r2SCAN on r2SCAN+rVV10 geometries gives a surface O atom (bonded to Si, and to Si of the adsorbate; accepting an H bond from O; 0.1 Å above the adsorbate-free surface's top heavy atom) beside the adsorbed product of the step O-H* + SiMe3(NMe2) → O-SiMe3* + HNMe2 on α-quartz SiO₂(0001) with a geminal silanol density of 9.7 nm⁻² (surface concentration Γ = 0.70 nm⁻²) (remark: the product may have lower forms) a ground-state Bader charge of O of -1.62 e and a Bader charge of O with the core hole (hole charge included) of -0.92 e.